Simulation summary

According to r2SCAN+rVV10, the reaction O-AlMeCl* + NH2 → O-AlCl(CH2)* + NH3 (hydrogen abstraction by a radical; following O-H* + AlMe2Cl → O-AlMeCl* + CH4; the grafted Al is bonded to one O and one OH of the surface) on α-cristobalite SiO2(101) at a hydroxyl coverage of 4.9 nm⁻² (one OH per silanol Si) (1.63 nm² cell) (remark: not checked against measurements; a lower path may exist; depends by tenths of an eV on whether the radical is hydrogen-bonded; depends on whether the radical takes a hydrogen bond) has an activation barrier (from the adsorbed state) of 0.27 eV, a transition-state energy (relative to the separated reactants) of 0.16 eV and a reverse barrier (from the adsorbed products) of 0.61 eV.